Computed values

elementary step WO₂Cl₂* + * → WOCl₂* + O* on tetragonal WSi₂(112) with Si termination by rev-vdW-DF2 (remark: this method puts whole depositions too far uphill; the surface itself rearranges) -> reaction energy (each species adsorbed separately) 0.21 eV
gaseous tfac⁺, singlet, rearranged, cation of: the neutral radical of the trifluoroacetylacetonato ligand by ωB97X-D3(BJ) -> zero-point energy 2.396 eV
bare TiN(100), MoO2Cl2 adsorbed on a full inhibitor layer of trichloro(propyl)silane (bound by Si(nPr)Cl3 → SiC3H7Cl2* + Cl*; 1.7 per nm²), less one molecule per cell,, 1.78 nm² cell by transition-state theory on optB88-vdW//r2SCAN+rVV10 (remark: not checked against measurements; its electronic state is in doubt; with estimated vibrations) -> Arrhenius activation energy of molecular desorption (400 °C) 3.84 eV, log10 of the rate constant of molecular desorption in s⁻¹ (250 °C) -17.9, log10 of the rate constant of molecular desorption in s⁻¹ (400 °C) -9.6, log10 of the rate constant of molecular desorption in s⁻¹ (550 °C) -4.4
gas-phase reaction Bi(iBu)Cl2 → BiCl2 + iBu by PBE0-D3(BJ) (remark: not checked against measurements) -> bond dissociation enthalpy at 298 K 200.4 kJ/mol, reaction entropy at 298 K and 1 bar 186 J/(mol K)
Pca2₁ ZrO₂ with 6.25% Ce on the cation sites, cell and ions relaxed to zero stress, single Zr₃₀Ce₂O₆₄ SQS cell, single-domain state, 1 along the long axis, 3 along P measured from the fluorite phase by HSE06 (remark: not checked against measurements) -> piezoelectric constant e33 -1.48 C/m², piezoelectric constant e31 -1.99 C/m², piezoelectric constant e32 -1.83 C/m², piezoelectric constant e15 -0.30 C/m², piezoelectric constant e24 0.65 C/m²
amorphous InGaZnO4 of low density (4.75 g/cm³), In atom (neighbours O at 2.05, 2.09, 2.10 and 2.11 Å; nearest metal Ga at 2.96 Å; 2.01 Å from the defect) at an O vacancy (charge +1; the missing O was bonded to 3 In; nearest metals In at 1.8 Å, In at 2.0 Å, In at 2.2 Å, Zn at 3.2 Å and Zn at 3.4 Å) by LAK on r2SCAN geometries (remark: not checked against measurements; a learned potential made the glass; the isotropic part lacks core polarization; this form is never the stable one in HSE06) -> isotropic ¹¹⁵In hyperfine coupling 452 MHz, principal ¹¹⁵In hyperfine value (smallest in size) 412 MHz, principal ¹¹⁵In hyperfine value (middle in size) 415 MHz, principal ¹¹⁵In hyperfine value (largest in size) 528 MHz
Ni-doped polar orthorhombic ZrO₂ (Pca2₁) with Ni on 6.25% of cation sites and charge-compensating vacancies on 3.12% of O sites, zero pressure, single Zr₃₀Ni₂O₆₂ SQS realization, uniform (no nucleation or domain walls) switching through the tetragonal phase by HSE06 on r2SCAN+rVV10 geometries (remark: not checked against measurements) -> switching barrier 20.3 meV per formula unit
AlAs, lithium on the aluminum site, net charge -2 per defect, number density 1 x 10^20/cm^3, scattering by free charge carriers excluded by r2SCAN + T-matrix and Boltzmann transport (remark: this method missed its lab check on dopants that give free carriers; the change in the bonds probably reaches beyond the atoms calculated) -> lattice thermal conductivity at 300 K (with only the defect's mass change) 86.5 W/(m K)